DFT results

Q: What does r2SCAN+rVV10 give for t-ZrO$_{2}$ (space group P42/nmc) with 12.5% Si placed in adjacent cation planes in turn, the planes perpendicular to c of the polar phase (stress-free, Zr28Si4O64 cell) (remark: this method missed its lab check; the monoclinic phase is strongly distorted)?
A: The ΔE vs. monoclinic (P2_1/c) is -93.3 meV per formula unit.